DFT results

compound; space group; system; functional; density of states within about 0.2 eV of the Fermi level [states/eV per atom]; spin polarisation near the Fermi level [%]; largest spin moment on one atom [μB]
HfVSe4; P2_1/m, monoclinic; sheet, thickness 1 layer; rVV10; 0.386; 72.24; 1.174